Calculated properties

## clean Cu(110) surface, reaction Ru(tmm)(CO)3 → C7H5O3Ru* + H* (by C-H scission; Ru(tmm)(CO)3 = tricarbonyl(trimethylenemethane)ruthenium), 1.08 nm² cell, gas at 10 Pa
transition-state theory on optB88-vdW//r²SCAN+rVV10 results
remark: r2SCAN+rVV10 missed its lab check on sticking probabilities; a higher saddle may lie on the way; with estimated vibrations
log10 of the reverse rate constant in s⁻¹ at 250 °C: 9.1
log10 of the probability of reaction per gas-surface collision at 250 °C: 0.0

## bare TiN(100), tris(acetylacetonato)rhodium adsorbed, 1.78 nm² cell
r²SCAN+rVV10 results
remark: not checked against measurements; crowded by its periodic images; the adsorbed molecule has a nearly broken bond
ΔE_ads for the molecularly adsorbed state (negative = stable): -4.48 eV

## amorphous HfO2 with 6.7 F per nm², reaction F* + HfCp(NMe2)3 → NMe2* + Hf(C5H5)F(NMe2)2 (HfCp(NMe2)3 = (cyclopentadienyl)tris(dimethylamido)hafnium), 1.19 nm² cell, gas at 10 Pa
transition-state theory on optB88-vdW//r²SCAN+rVV10 results
remark: not checked against measurements; one patch of a glass that a learned potential made; the slab has a lower form
Arrhenius activation energy for product desorption into the gas phase at 250 °C: 1.41 eV
log10 k_des (k_des in s⁻¹) for the gaseous product at 250 °C: 6.7

## amorphous SiO2 with 4.1 OH per nm², reaction O-H* + Ru(tmm)(CO)3 → O-Ru(CO)3(tmm·H)* (Ru(tmm)(CO)3 = tricarbonyl(trimethylenemethane)ruthenium) at a full inhibitor layer of phenol (bound by phenol + OH* → C6H5O* + H2O; 4.1 per nm²), less one molecule per cell,, 1.45 nm² cell
HSE06-D3(BJ)//r²SCAN+rVV10 results
remark: not checked against measurements; one patch of a glass that a learned potential made; the slab has a lower form
adsorbed-product state energy with respect to the isolated reactants: 1.43 eV

## clean W(110) surface, reaction MoO2(acac)2 → MoO(acac)2* + O* (MoO2(acac)2 = bis(acetylacetonato)dioxomolybdenum) at a full inhibitor layer of acetylacetone (enol) (bound by Hacac → C5H7O2* + ½ H2; 2.7 per nm²), 1.48 nm² cell, gas at 10 Pa
transition-state theory on optB88-vdW//r²SCAN+rVV10 results
remark: not checked against measurements; from a constrained structure, not a true saddle; other bonds change too; the inhibitors move aside, over an unknown barrier; the product can fall back, so it assumes a further step that takes 1 s; the top may be a constrained point on the way into the layer; with estimated vibrations
log10 of the net turnover frequency in s⁻¹ at 150 °C, neglecting competing reactions: -3.2
log10 of the net turnover frequency in s⁻¹ at 250 °C, neglecting competing reactions: -6.0
log10 of the net turnover frequency in s⁻¹ at 350 °C, neglecting competing reactions: -8.2

## Si0.5Ge0.5(100)(2×1) at 1 ML H coverage (one H on each dimer atom), (cyclopentadienyl)tris(dimethylamido)hafnium adsorbed, 1.22 nm² cell
transition-state theory on ωB97M-V//r²SCAN+rVV10 results
remark: not checked against measurements; one random arrangement of the alloy
decadic logarithm of the molecular desorption rate constant in s⁻¹ at 150 °C: 10.5
decadic logarithm of the molecular desorption rate constant in s⁻¹ at 250 °C: 12.1

## Si(110), with one H on each top Si atom, reaction Si3H8 → SiH2(SiH3)* + SiH3* (opening one of the surface's Si-Si bonds), 1.25 nm² cell
r²SCAN+rVV10 results
remark: not checked against measurements
annealed-surface reaction energy, separated reactants to adsorbed products: 0.75 eV

## a-Al2O3 slab with 7.2 surface OH per nm², reaction O-H* + Hf(OiPr)4 → O-Hf(OiPr)3* + iPrOH (Hf(OiPr)4 = tetraisopropoxohafnium), 2.22 nm² cell
ωB97M-V//r²SCAN+rVV10 results
remark: r2SCAN+rVV10 missed its lab check on barriers; a lower path may exist; one patch of a glass that a learned potential made; the slab has a lower form
TS energy relative to separated reactants: -2.36 eV

## amorphous TiO2 with 4.1 OH per nm², carrying the product of O-H* + Ru(acac)3 → O-Ru(acac)2* + Hacac, H2 adsorbed, 1.46 nm² cell, gas at 10 Pa
transition-state theory on rev-vdW-DF2//r²SCAN+rVV10 results
remark: not checked against measurements; one patch of a glass that a learned potential made; the precursor's own reaction is doubtful
base-10 logarithm of the equilibrium fractional coverage of the intact adsorbate at 250 °C, without reactions: -8.8

## clean Mo(110) surface, reaction MoF6 → MoF5* + F* at a full inhibitor layer of aniline (bound by aniline → C6H6N* + ½ H2; 2.6 per nm²), 1.54 nm² cell, gas at 10 Pa
transition-state theory on r²SCAN+rVV10 results
remark: not checked against measurements; each molecule is taken to wait as the bound ion; the adsorbed precursor is ionized, so this holds only at about one per cell; the inhibitors move aside, over an unknown barrier; the product can fall back, so it assumes a further step that takes 1 s; with estimated vibrations
log10 of the net turnover frequency in s⁻¹ at 250 °C, neglecting competing reactions: -2.0
log10 of the net turnover frequency in s⁻¹ at 400 °C, neglecting competing reactions: -1.7
log10 of the net turnover frequency in s⁻¹ at 550 °C, neglecting competing reactions: -1.6

## bare Ru(0001), reaction Ru(tmm)(CO)3 → Ru(tmm)(CO)2* + CO* (Ru(tmm)(CO)3 = tricarbonyl(trimethylenemethane)ruthenium) at a full inhibitor layer of p-toluidine (bound by toluidine → C7H8N* + ½ H2; 1.9 per nm²), 1.57 nm² cell
r²SCAN+rVV10 results
remark: not checked against measurements; the inhibitors move aside, over an unknown barrier
adsorbed-product state energy with respect to the isolated reactants: -1.52 eV

## amorphous MoO3 with 4.1 OH/nm² (model of the native oxide on Mo), MoCl5 adsorbed on a full inhibitor layer of butylphosphonic acid (bound by BuPO3H2 + OH* → PC4H10O3* + H2O; 3.4 per nm²), less one molecule per cell,, 1.46 nm² cell, gas at 10 Pa
transition-state theory on rev-vdW-DF2//r²SCAN+rVV10 results
remark: not checked against measurements; one patch of a glass that a learned potential made; the reference layer relaxed to a lower form; with estimated vibrations
base-10 logarithm of the equilibrium fractional coverage of the intact adsorbate at 400 °C, without reactions: -7.3